Calculated properties

1. TaMoCo (I4mm, no. 107): LDA theoretical VBM–CBM gap 0.00 eV
2. Sn2Pb7Si (Cm): r2SCAN shortest center-to-vertex distance in the Pb coordination polyhedron 2.691 Å, longest center-to-vertex distance in the Pb coordination polyhedron 3.021 Å
3. In2Al5P6As (R3m): r2SCAN volume per atom 22.2 Å^3/atom
4. RhCo₆ (C2/m, no. 12), +1.5% equibiaxial strain in (001): PET-OMat-S (machine-learned potential) volume per atom 11.7 Å^3/atom
5. Rb₄RuO₄ (C2/m, no. 12): vdW-DF-cx largest single-site spin moment (m_max) 1.232 μB
6. ZrSeTe (P3m1, no. 156), -1.2% equibiaxial strain in (0001): HSE06 density of electronic states g(E) within roughly 0.2 eV on either side of the Fermi level 0.142 states/eV per atom
7. Sn₅Si₁₀C (P3m1, no. 156): PBEsol density of electronic states g(E) within roughly 0.4 eV on either side of the Fermi level 0.186 states/eV per atom
8. NaGaSbH (P6₃mc, no. 186): HSE06 E_onset (α = 10 μm⁻¹) 2.279 eV, spectral reflectance at 589 nm 30.29 %, refractive index at 589 nm 3.410, extinction coefficient at 589 nm 0.347, refractive index at 193 nm 1.718, extinction coefficient at 193 nm 2.222
9. PtSiGe (P42/mmc): r2SCAN ρ_calc 9.597 g/cm3, nearest-neighbor distance averaged over all atoms 2.552 Å
10. Pt2PN3 (P21): r2SCAN theoretical VBM–CBM gap 0.34 eV
11. La₄NiPdN₄ (Cmmm, no. 65), +3.6% equibiaxial strain in (001): r2SCAN strain energy Es 30.30 meV per atom, mean in-plane stress (negative in compression) 7.305 GPa
12. Sn₂GeC₅ (Amm2, no. 38): rSCAN (remark: doubtful: it includes the strain energy of another functional's geometry) formation energy per atom 1.10 eV/atom
13. HfZrMo₄O₁₆ (C2/m, no. 12): PBEsol theoretical Eg (direct) 2.872 eV
14. Ti₂Mo₅Co (Pmmm, no. 47), [100] axis strained uniaxially by +3%: r2SCAN density of electronic states g(E) within roughly 0.2 eV on either side of the Fermi level 0.711 states/eV per atom, spin polarization near EF 16.45 %, largest single-site spin moment (m_max) 1.550 μB, strain energy Es 10.84 meV per atom, uniaxial tensile stress (negative in compression) 7.644 GPa
15. Ge₃Sn₂SeTe₄ (Imm2, no. 44), +3% equibiaxial strain in (001): HSE06 longest center-to-vertex distance in the Te coordination polyhedron 3.404 Å, strain perpendicular to the (001) plane -2.010 %
16. MnAl₃ (P4₂/mnm, no. 136): MN15-L density of electronic states g(E) within roughly 0.4 eV on either side of the Fermi level 0.481 states/eV per atom, spin polarization near EF -39.22 %, largest single-site spin moment (m_max) 2.361 μB